At the ωB97M-V/SMD//B3LYP-D4 level, the intermediate in the aqueous cleavage of the Si-C bond of Si(OH)3-C6H5 (a cluster model of a low-k film, as made or after a plasma) by HF (3 further explicit waters, etchant at 1 mol/L, direct path with no adduct; at this point: with the bond whole) shows a Si-C Wiberg bond order (bond to the leaving group) of 0.27, an intrinsic atomic orbital charge on the central Si of 1.91 e and an intrinsic atomic orbital charge on the leaving C of -0.36 e.